DFT results

Calculations on monoclinic Pd3Te2Se2 (Cm, monoclinic) with SG4 (remark: doubtful: it includes the strain energy of another functional's geometry) yield a formation energy referenced to the C2/m phases of Pd3Te4 and Pd3Se4 of 7.415 meV per atom.
With rev-vdW-DF2, we obtain for Pd3Te3Se (Cm) (remark: doubtful: it includes the strain energy of another functional's geometry) a formation energy referenced to the C2/m phases of Pd3Te4 and Pd3Se4 of 10.79 meV per atom.
Calculations on monoclinic Pd3TeSe3 (Cm, monoclinic) with rev-vdW-DF2 (remark: doubtful: it includes the strain energy of another functional's geometry) yield a formation energy referenced to the C2/m phases of Pd3Te4 and Pd3Se4 of 15.28 meV per atom.